Calculated properties

Within HSE, V4SiC2S [P-6m2] (fixed Ti4SiC2S cell) is found to have an average DOS within approximately ±0.2 eV of the Fermi level of 0.543 states/eV per atom.

Ti5VNiPd [Pmm2] was studied in optB88-vdW, where its average DOS within approximately ±0.2 eV of the Fermi level equals 1.175 states/eV per atom.